Computed values

When the reaction PH3(g) → PH2* + H* (dissociative adsorption; PH2 goes to the Ga rest atom and H to the Ga adatom) at an adatom and the nearest rest atom (bare Ga and bare Ga) on clean GaN(0001)-(2×2) with Ga adatoms (1.05 nm² supercell) is calculated with HSE06-D3(BJ)//r²SCAN+rVV10 (remark: r2SCAN+rVV10 missed its lab check on barriers), the activation energy with respect to the adsorbed reactant is 0.76 eV, the apparent barrier referenced to separated reactants is -0.68 eV and the barrier for the reverse reaction is 1.15 eV.
We ran rev-vdW-DF2//r²SCAN+rVV10 on the etch step (*Si)2(*SiF)CF + HF(g) → (*Si)(*SiF)CHF + *SiF (HF breaking the C-Si back bond; C in place of the reacting Si atom) on (100) silicon with a 2×1 dimer reconstruction and every dimer atom singly F-terminated (cell area 1.18 nm²) (remark: r2SCAN+rVV10 missed its lab check on barriers) and found that its reaction barrier measured from the adsorbed initial state is 1.69 eV, its ΔE‡ measured from the separated reactants is 1.34 eV and its reverse activation barrier is 2.11 eV.
When the ligand transfer F* + NbCl5 → Cl* + NbFCl4, which hands Cl to a top Hf atom (originally bonded to 5 F and 3 O) on HfO2(-111) (monoclinic, fluorinated surface, 18.3 F/nm²) (1.31 nm² supercell) is calculated with r²SCAN+rVV10 (remark: this method missed its lab check on barriers; a higher saddle may lie on the way; the starting site has a lower form; the surface is metastable, as it has a lower form), the reaction barrier with respect to the adsorbed reactant is 0.72 eV, the energy of the TS referenced to the separated reactants is -0.12 eV and the reverse barrier from the adsorbed products is 0.77 eV.
We ran ωB97M-V//r²SCAN+rVV10 on the ligand transfer F* + AlH(CH3)2 → H* + AlF(CH3)2, which hands H to a top Al atom (originally bonded to 2 O and 2 F) on non-crystalline Al2O3 with 7.2 F atoms per square nanometre (1.11 nm² supercell) (remark: r2SCAN+rVV10 missed its lab check on barriers; no saddle was found; one patch of a glass that a learned potential made; the barrier may be largely the molecule's release from another site; the surface is metastable, as it has a lower form) and found that its reaction barrier with respect to the adsorbed reactant is 1.62 eV.
We ran r²SCAN+rVV10 on the reaction C2H5S* → C2H5* + S* at a full inhibitor layer of ethanethiol (bound by EtSH → C2H5S* + ½ H2; 6.1 per nm²) on bare (111) face of copper (surface cell area 1.48 nm²) (remark: this method missed its lab check on layers' densities and losses; a higher saddle may lie on the way; a surface atom is also pulled from its site) and found that its activation energy E_a is 1.32 eV.
We ran r²SCAN+rVV10 on the reaction O-Sn(OMe)3* + H2O → O-Sn(OH)(OMe)2* + MeOH (co-reactant's ligand exchange; following O-H* + Sn(OMe)4 → O-Sn(OMe)3* + MeOH; the grafted Sn is bonded to one O and one OH of the surface) on a-InGaZnO4 with 6.9 OH/nm² (1.16 nm² supercell) (remark: this method missed its lab check on barriers; a higher saddle may lie on the way; one patch of a glass that a learned potential made; the barrier may be largely the molecule's release from another site) and found that its activation energy with respect to the adsorbed reactant is 1.01 eV, its apparent barrier referenced to separated reactants is -0.13 eV, its reverse barrier from the adsorbed products is 0.59 eV and its E_a,overall incl. desorption (largest energy increase from any state to a later one) is 1.36 eV.
When the etch step (*O)3Zr(OH) + HCl(g) → (*O)3ZrCl + H2O(g) (HCl replacing OH; Zr in place of the reacting Si atom) on SiO2(101) surface in the α-cristobalite phase with a silanol number of 4.9 OH/nm² (single silanols) (cell area 1.63 nm²) is calculated with HSE06-D3(BJ)//r²SCAN+rVV10 with a CCSD(T) cluster correction (remark: r2SCAN+rVV10 missed its lab check on barriers; a higher saddle may lie on the way; the saddle covers only a later part of the step; the saddle may be that of another motion), the activation energy relative to the start of the reaction path is 0.36 eV, the ΔE‡ measured from the separated reactants is -0.90 eV and the effective activation energy E_a,eff (largest rise from any state to any subsequent state, desorption included) is 0.84 eV.
We ran optB88-vdW//r²SCAN+rVV10 on the reaction aniline → C6H6N* + H* (by C-H scission) on bare (111) face of iridium (surface cell area 1.02 nm²) (remark: r2SCAN+rVV10 missed its lab check on barriers) and found that its energy barrier with respect to the adsorbed state is 1.33 eV and its transition-state energy referenced to the reactants at infinite separation is -0.80 eV.